First-principles data

When USiS (space group P4/nmm, No. 129) (+1.6% biaxial strain in the (001) plane) is calculated with DFT-r2SCAN (remark: doubtful), the ΔE vs. the undeformed cell is 7.116 meV/atom and the half-trace of the in-plane stress tensor (compression negative) is 3.562 GPa.
When CHN5O3 (space group Cc, No. 9) is calculated with DFT-PBEsol, the theoretical smallest valence-to-conduction band gap at the same k-point is 3.028 eV.
When AgGe2Te3 (space group C2/c, No. 15) is calculated with DFT-PBEsol, the electronic DOS in a window of about ±0.4 eV centered on the Fermi energy is 0.426 states/eV per atom.
When Ta3Hf2N4 (space group P-3m1, No. 164) is calculated with PET-OMat-S (machine-learned potential), the ΔHf is -1.30 eV per atom.